Computed values

isolated Ag adatom on clean m-ZrO2(-111)
functional: PBEsol
remark: the same calculation in r2SCAN+rVV10 missed its lab check on barriers
hopping diffusion barrier E_hop along the lowest-barrier direction: 0.269 eV

amorphous InGaZnO4 (cooled at 3 K/ps), O atom (of a hydroxyl; neighbours Zn at 1.90 Å (which has 4 O), Zn at 1.95 Å (4 O), Zn at 2.03 Å (5 O); H at 1.032 Å; 1.03 Å from the defect) at interstitial H (charge +1; as a hydroxyl; nearest metals Zn at 2.3 Å, Zn at 2.4 Å, Zn at 2.5 Å, Ga at 2.6 Å and In at 2.9 Å)
functional: r2SCAN with half a core hole
remark: such values missed their lab check; a learned potential made the glass; includes a lasting rearrangement of the glass
oxygen K-edge absorption threshold shift ΔE relative to the same atom in the absence of the defect: 1.43 eV
ΔE_centroid (O K-edge XAS, relative to the same atom without the defect): 1.67 eV